DFT results

With r2SCAN+rVV10, we obtain for the protactinium iron antimonide PaFeSb$_{2}$ in No. 129 (remark: the magnetic order is undecided) a magnetic moment per atom of 0.00 μB/atom.
Calculations on Pr$_{2}$SeS$_{2}$ in No. 164 with r2SCAN+rVV10 (remark: 4f moments left out) yield a magnetic moment per atom of 0.00 μB/atom.